Computed values

When a H–Sn defect pair (H_i–Sn_Ge) in zinc-blende SiGe (an ordered alloy, charge 0, spin 1/2, about C3v symmetry, nucleus: Si with 4 Ge at 2.40 Å, 6.14 Å from the atom with the most spin, mean of 3 alike) is calculated with HSE06 hybrid DFT (remark: this charge is never the stable one; sensitive to the k-mesh; rough, as it's sensitive to the k-mesh; the isotropic part lacks core polarization), the principal ²⁹Si hyperfine value (smallest in size) is -4.02 MHz, the principal ²⁹Si hyperfine value (middle in size) is -4.45 MHz and the principal ²⁹Si hyperfine value (largest in size) is -9.30 MHz.
We ran HSE06 hybrid DFT on Si-site vanadium in Si2N2O [Cmc2_1] (charge -2, spin 3/2, about C1 symmetry, nucleus: Si with 1 O at 1.64 Å and 3 N at 1.65 to 1.75 Å, 3.06 Å from the atom with the most spin) (remark: the isotropic part lacks core polarization) and found that its principal ²⁹Si hyperfine value (smallest in size) is -7.46 MHz, its principal ²⁹Si hyperfine value (middle in size) is -7.57 MHz and its principal ²⁹Si hyperfine value (largest in size) is -9.10 MHz.
We ran HSE06 hybrid DFT on a Pt–Bi defect pair (PtSi–BiSi) in c-Si (charge 0, spin 1/2, about Cs symmetry, nucleus: Si with 4 Si at 2.35 to 2.36 Å, 3.47 Å from the atom with the most spin) (remark: the ground state is unsure; the isotropic part lacks core polarization) and found that its principal ²⁹Si hyperfine value (smallest in size) is -17.7 MHz, its principal ²⁹Si hyperfine value (middle in size) is -19.3 MHz and its principal ²⁹Si hyperfine value (largest in size) is -27.9 MHz.
We ran HSE06 hybrid DFT on a Si–N defect pair (SiLa–NO) in hexagonal La2O3 (charge +3, spin 1/2, on the O site with 4 La at a mean 2.39 Å, about C1 symmetry, nucleus: Si with 3 O at 1.63 to 1.64 Å and 1 N at 1.82 Å, part of the defect, 1.82 Å from the atom with the most spin) (remark: the isotropic part lacks core polarization) and found that its principal ²⁹Si hyperfine value (smallest in size) is 23.3 MHz, its principal ²⁹Si hyperfine value (middle in size) is 26.0 MHz and its principal ²⁹Si hyperfine value (largest in size) is 26.8 MHz.
We ran HSE06 hybrid DFT on O on C's site next to Sc on Si's site in 4H-SiC [P63mc] (4H polytype, charge 0, spin 1/2, on the hexagonal site of C and the quasi-cubic site of Si, about C1 symmetry, nucleus: Si with 3 C at 1.86 to 1.87 Å, with the most spin) (remark: the isotropic part lacks core polarization) and found that its principal ²⁹Si hyperfine value (smallest in size) is -276 MHz, its principal ²⁹Si hyperfine value (middle in size) is -278 MHz and its principal ²⁹Si hyperfine value (largest in size) is -456 MHz.
When Si-site Nb (NbSi) in beta-Si3N4 (charge 0, spin 1/2, about Cs symmetry, nucleus: Si with 4 N at 1.73 to 1.75 Å, 4.58 Å from the atom with the most spin) is calculated with HSE06 hybrid DFT (remark: the isotropic part lacks core polarization), the principal ²⁹Si hyperfine value (smallest in size) is -9.09 MHz, the principal ²⁹Si hyperfine value (middle in size) is -9.21 MHz and the principal ²⁹Si hyperfine value (largest in size) is -11.5 MHz.
We ran HSE06 hybrid DFT on an Y–Si defect pair (YGe–SiGe) in hexagonal GeO2 (charge 0, spin 1/2, about C1 symmetry, nucleus: Si with 4 O at 1.58 to 1.64 Å, part of the defect, 3.66 Å from the atom with the most spin) (remark: a lower, rearranged state exists; the isotropic part lacks core polarization) and found that its principal ²⁹Si hyperfine value (smallest in size) is -0.20 MHz, its principal ²⁹Si hyperfine value (middle in size) is 0.69 MHz and its principal ²⁹Si hyperfine value (largest in size) is 0.71 MHz.
When a vacancy–La defect pair (VO–LaZr) in zircon-type ZrSiO4 (charge +2, spin 1/2, about C1 symmetry, nucleus: Si with 4 O at 1.60 to 1.65 Å, 1.65 Å from the atom with the most spin) is calculated with HSE06 hybrid DFT (remark: the defect's images may have set the spin's place; the isotropic part lacks core polarization), the principal ²⁹Si hyperfine value (smallest in size) is 23.9 MHz, the principal ²⁹Si hyperfine value (middle in size) is 26.2 MHz and the principal ²⁹Si hyperfine value (largest in size) is 27.1 MHz.
When Hf-site vanadium in zircon-type HfSiO4 (charge -1, spin 1, about Cs symmetry, nucleus: Si with 4 O at 1.62 to 1.63 Å, 2.85 Å from the atom with the most spin) is calculated with HSE06 hybrid DFT (remark: the isotropic part lacks core polarization), the principal ²⁹Si hyperfine value (smallest in size) is -0.15 MHz, the principal ²⁹Si hyperfine value (middle in size) is -0.34 MHz and the principal ²⁹Si hyperfine value (largest in size) is -2.25 MHz.
When Si on Hf's site next to Sr on Hf's site in monoclinic HfO2 [P21/c] (charge -1, spin 1/2, about C1 symmetry, nucleus: Si with 5 O at 1.67 to 1.84 Å, part of the defect, 3.0 Å from the atom with the most spin) is calculated with HSE06 hybrid DFT (remark: this charge is never the stable one; the isotropic part lacks core polarization), the principal ²⁹Si hyperfine value (smallest in size) is 18.4 MHz, the principal ²⁹Si hyperfine value (middle in size) is 19.5 MHz and the principal ²⁹Si hyperfine value (largest in size) is 20.2 MHz.